First-principles data

formula; symmetry; system; functional; remark; result
U2RhSi3; P6/mmm; neutral C interstitial, 36-atom cell, from the pure elements; PBEsol; -; ΔEf 0.62 eV
Ga3Al5Sb8; R3m; Si substituting for Ga (site 2 of 3), 11.1% Si; HSE06; -; "calculated width of the largest electronic gap close to EF 0.633 eV; calculated ε(lowest unoccupied) − ε(highest occupied) 0.000 eV"
lanthanum orthoantimonate; C2/c, #15; (001) slab, 6.1 Å thick film; r²SCAN; -; ionisation energy 5.81 eV
Pd2CuIn; P3m1, #156; (11-20) slab, 7.3 Å thick film; r²SCAN; -; surface energy γ 0.86 J m-2
Hf5NbFe4; P4/mmm, #123; (101) slab, 6.1 Å thick film; HSE06; -; calculated energy gap 0.00 eV
Gd3CuO6; P-1, #2; (110) slab, 5.9 Å thick film; PBEsol; doubtful: the cells may differ in a second way, such as a distortion that only some of them made, so their differences needn't come from the stated change; surface energy γ 0.87 J m-2
ordered CdSnAs0.5Sb1.5; C2, #5; silver atom occupying a cadmium lattice site, 1 of 8 replaced; HSE06; -; calculated ε(lowest unoccupied) − ε(highest occupied) 0.000 eV
Fe2ZnAl; I-4m2, #119; (100) slab, 7.2 Å thick film; HSE06; -; magnetization M 1.42 Bohr magnetons per atom
ordered YSc1.5Ga0.5N3; C2/m, #12; -; r²SCAN; -; "calculated width of the largest electronic gap close to EF 0.747 eV; calculated ε(lowest unoccupied) − ε(highest occupied) 0.747 eV"
Ti7WCu8; Amm2, #38; neutral titanium vacancy (site 5 of 5), 32-atom supercell, elemental reference states; LDA; doubtful: it includes the strain energy of another functional's geometry; ΔEf 3.40 eV
VW3; Fm-3m, #225; (110) slab, 8.8 Å thick film; LDA; doubtful; electronic DOS in a window of about ±0.2 eV centered on the Fermi energy 0.673 states/eV per atom
gallium diiodide; C2, #5; neutral gallium vacancy (4-fold site), 48 atoms/cell; PBEsol; -; "net spin magnetic moment per cell 1 μB; maximum local spin moment 0.247 μB"
MoPd3; I4/mmm, #139; (100) slab, 3.8 Å thick film; rev-vdW-DF2; doubtful: it includes the strain energy of another functional's geometry; surface energy γ 2.23 J m-2
ordered Ge0.5Si0.5O2; P-42_1m, #113; (001) slab, 16.8 Å thick film; r²SCAN; -; "average distance from each atom to its closest neighbor 1.792 Å; film thickness (nucleus to nucleus) 15.46 Å; separation of the closest pair of atoms 1.742 Å"
ordered Zn0.2Cd0.8Se0.8S0.2; I-4, #82; -; Stillinger-Weber (force field); -; "Voigt–Reuss–Hill shear modulus 32.85 GPa; aggregate Young's modulus Y (VRH) 82.78 GPa; C11 97.61 GPa; C12 36.14 GPa; C13 39.22 GPa; C33 93.05 GPa"
La4AgAuSi4; Cm, #8; -; r²SCAN; -; formation energy -0.77 eV atom⁻¹